Computed values

- CoPt3 (C2/m, #12), ε_biax = +3.6% in the (001) plane, all other strains zero: HSE06 (remark: without LO-TO splitting) highest-frequency Γ mode without LO–TO splitting 175 cm⁻¹
- BaO6SnTe (P-6c2, #188), keeping the BaGeTeO6 lattice: PBEsol εs 8.8
- BaMgZnGa2 (I-4m2): MACE-MPA-0 (machine-learned potential) GH 22.17 GPa, Young's modulus (Voigt–Reuss–Hill average) 55.30 GPa, elastic modulus C11 64.90 GPa, elastic modulus C12 17.23 GPa, elastic modulus C13 28.57 GPa, elastic modulus C33 49.63 GPa
- Cl2Sn (C2/m, #12), biaxially strained by -1.2% in the (100) plane: LDA lowest optical-branch frequency at the BZ center (negative for an imaginary mode) 38.35 cm⁻¹
- HfS2Se2Sn (C2/m, #12): rVV10 bulk modulus 35 GPa
- AlAsIn2Sb2 (P3m1, #156): r2SCAN volume per atom 30.9 Å³/atom
- As2Ga2NSb (Imm2, #44): r2SCAN density 5.659 g/cm³, average nearest-neighbour interatomic distance 2.282 Å, unit-cell parameter a 3.694 Å, lattice constant b 4.119 Å, unit-cell edge length c 16.40 Å, average distance from the Sb site to its 2 nearest neighbors 2.251 Å
- TaRuAgCu (Pmmm): PBEsol (remark: without LO-TO splitting) highest-frequency Γ mode without LO–TO splitting 224 cm⁻¹
- GaInPoSe2 (Cc, #9): PBEsol (remark: doubtful) mean electronic dielectric constant ε∞ 8.265, static refractive index n(0) averaged over directions 2.875
- AuCu4In3 (Pmm2): LDA volume per atom 17.1 Å³/atom
- PdV4 (Fmmm, #69): HSE06 electronic density of states near the Fermi level (within about 0.2 eV) 0.704 states/eV per atom, GH 50.95 GPa, Young's modulus (Voigt–Reuss–Hill average) 140.9 GPa, Poisson's ratio from the Hill-averaged bulk and shear moduli 0.383, longitudinal sound velocity vl (polycrystalline) 5.922 km/s, vt (polycrystal) 2.579 km/s
- S4SnZr (I-4, #82): evGW0@PBEsol calculated lowest direct bandgap 3.119 eV
- AgIn (C2/m, #12): r2SCAN-L calculated electronic band gap 0.00 eV
- Cu2NiSiO4 (P2/m): vdW-DF-cx net spin moment 0.25 μB per atom
- MoWNi8 (P4/m): PBEsol density 11.06 g/cm³, average nearest-neighbour interatomic distance 2.501 Å, unit-cell parameter a 5.661 Å, unit-cell edge length c 3.509 Å, average nearest-neighbor distance around Mo (CN = 12) 2.517 Å, average nearest-neighbor distance around W (CN = 12) 2.518 Å
- LaTiCu2Ga (I-4m2), on the lattice of LaTiIr2Ga: PBEsol electronic density of states near the Fermi level (within about 0.2 eV) 0.881 states/eV per atom, ħω_p (directional average) 2.374 eV, in-plane Drude plasma frequency 2.405 eV, c-axis Drude plasma frequency 2.309 eV, direction-averaged ρλ 21.84 10⁻¹⁶ Ω m², ρλ perpendicular to the c-axis 21.25 10⁻¹⁶ Ω m²
- O4W2Zn (Fd-3m, #227), biaxially strained by -0.75% in the (111) plane: PBEsol electronic density of states near the Fermi level (within about 0.4 eV) 0.390 states/eV per atom, energy difference ΔE with respect to the unstrained lattice 0.409 meV/atom, average of the two in-plane principal stresses (tension taken as positive) -0.781 GPa
- AsGa, under uniaxial strain of +4.5% in the [001] direction: PBEsol on HSE06 bands + SOC direction-averaged μe at 300 K 10850 cm² V⁻¹ s⁻¹, electron mobility along the stress direction at 300 K 9877 cm² V⁻¹ s⁻¹, mean electron mobility transverse to the applied stress at 300 K 11340 cm² V⁻¹ s⁻¹, one-third of the trace of the hole mobility tensor at 300 K 926.2 cm² V⁻¹ s⁻¹, hole mobility parallel to the applied stress at 300 K 535.7 cm² V⁻¹ s⁻¹, average hole mobility perpendicular to the stress at 300 K 1122 cm² V⁻¹ s⁻¹; vs expt.: unstrained AsGa (zinc blende, F-43m): electron mobility = 8500 cm²/(V s) (298 K); unstrained AsGa (zincblende, F-43m): hole mobility = 400 cm²/(V s) (300 K, pure)
- ordered ZnS0.5Se0.25Te0.25 (Amm2, #38): MS-PBEl electron effective mass 0.15 m₀
- Ca4Pt (Pm-3m, #221): HISS electronic density of states near the Fermi level (within about 0.2 eV) 0.509 states/eV per atom
- TiTaCu (P4/nmm), at 6 GPa: HSE06 (remark: without LO-TO splitting) highest-frequency Γ mode without LO–TO splitting 271 cm⁻¹
- 27R-CSi, under uniaxial strain of +1.5% in the [1-100] direction: HSE06 calculated lowest direct bandgap 4.153 eV, energy difference ΔE with respect to the unstrained lattice 3.549 meV/atom, stress along the uniaxial loading direction (positive for tension) 7.348 GPa; vs expt.: unstrained CSi (cubic, F-43m): smallest direct gap = 6.0 eV (300 K)
- Ba3InO (Pm-3m): BEEF-vdW heat of formation -1.29 eV/atom
- P2S3 (P21/c): r2SCAN+D3(BJ) calculated electronic band gap 2.45 eV
- Ag2CoCu (P4/mmm, #123): r2SCAN (remark: without LO-TO splitting) highest-frequency Γ mode without LO–TO splitting 211 cm⁻¹
- Ga3PSb2 (Pmm2, #25): r2SCAN calculated electronic band gap 0.27 eV
- SrCo3Ga2 (P6/mmm), on the lattice of SrIr3Ga2: r2SCAN electronic density of states near the Fermi level (within about 0.2 eV) 0.619 states/eV per atom, spin polarization around the Fermi energy -60.99 %, largest local spin magnetic moment μ_spin 1.747 μB
- ordered Ti1.5Hf0.5In (P4/mmm, #123): r2SCAN heat of formation -0.17 eV/atom
- MgLaMn2Al (I-4m2): PBEsol (remark: without LO-TO splitting) highest-frequency Γ mode without LO–TO splitting 301 cm⁻¹
- Cu6BSn2 (Fm-3m): BLYP heat of formation 0.29 eV/atom
- Sr6AlFeO2 (Fm-3m): r2SCAN calculated electronic band gap 0.00 eV
- chalcopyrite CuGaTe2 (I-42d), +2% uniaxial strain along [100]: r2SCAN lowest optical-branch frequency at the BZ center (negative for an imaginary mode) 59.67 cm⁻¹